First-principles data

formula & symmetry & functional & adsorption energy of CO by a learned potential, on a structure that it relaxed and DFT didn't [eV] \\
\hline
NiAg2F4(100) surface & P21/c, monoclinic & learned potential, on a structure that it relaxed and DFT didn't & -0.57 \\